Simulation summary

Formula, Functional, Remark, Result
"Rh (100) on TaSb₂ (20-1), fit 3", r2SCAN+rVV10, -, interface separation energy 3.42 J/m2; minimum atom–atom distance between film and substrate 2.42 Å; interfacial contact potential 0.344 eV
P63/mmc Hf(10-10) on P63/mmc BN(0001), r2SCAN+rVV10, this method failed a lab check: work of separation, interface separation energy 0.647 J/m2
Bi₂Te₂S (0001) on SnSb₂Te₄ (0001), r2SCAN+rVV10, -, interface separation energy 0.317 J/m2; minimum atom–atom distance between film and substrate 3.88 Å; dipole potential step across the interface 0.0469 eV
bilayer In2Te5 (group 15), r2SCAN+rVV10, this method failed a lab check: work of separation, separation work 0.285 J/m2
Sr₃P₂O₈ (0001) on Ca₅P₃O₁₂F (0001), r2SCAN+rVV10, -, interface separation energy 1.05 J/m2; minimum atom–atom distance between film and substrate 2.34 Å; dipole potential step across the interface -1.31 eV
R-3m Sr2NBr(10-14) on F-43m ZnSe(110), r2SCAN+rVV10, -, interface separation energy 0.863 J/m2; minimum atom–atom distance between film and substrate 1.91 Å; dipole potential step across the interface -3.07 eV
R-3m Bi2Se3(0001) on P-3m1 SnSe2(0001), r2SCAN+rVV10, -, interface separation energy 0.223 J/m2; minimum atom–atom distance between film and substrate 3.42 Å; dipole potential step across the interface -0.0109 eV
Cu (111) on As₂O₅ (101), r2SCAN+rVV10, this method failed a lab check: work of separation, interface separation energy 1.41 J/m2
TmTl (110) on V (110), r2SCAN+rVV10, -, interface separation energy 2.98 J/m2; minimum atom–atom distance between film and substrate 2.72 Å; interfacial contact potential -1.10 eV
monoclinic MoTe₂ (001) on Mo₂N (001), r2SCAN+rVV10, -, interface separation energy 1.45 J/m2; minimum atom–atom distance between film and substrate 2.68 Å; interfacial contact potential 1.01 eV
La₃TaO₇ (100) on Bi₂SiO₅ (100), r2SCAN+rVV10, -, interface separation energy 1.30 J/m2; minimum atom–atom distance between film and substrate 2.07 Å; dipole potential step across the interface -1.64 eV
In (101) on ThSe₂ (001), r2SCAN+rVV10, this method failed a lab check: work of separation, interface separation energy 0.744 J/m2
Im-3m Li(100) on F-43m GaN(110), r2SCAN+rVV10, this method failed a lab check: work of separation, interface separation energy 2.24 J/m2
InGaAs₂ (001) [zincblende (100)] on Te (10-10), r2SCAN+rVV10, -, interface separation energy 0.710 J/m2; minimum atom–atom distance between film and substrate 2.66 Å; dipole potential step across the interface -0.303 eV
"Li₂AgSb (110) on BaSnO₃ (110), fit 2", r2SCAN+rVV10, -, interface separation energy 1.58 J/m2; minimum atom–atom distance between film and substrate 1.75 Å; dipole potential step across the interface -0.405 eV
AlAs (110) on SrSnO₃ (001), r2SCAN+rVV10, -, interface separation energy 1.89 J/m2; minimum atom–atom distance between film and substrate 1.81 Å; dipole potential step across the interface 1.64 eV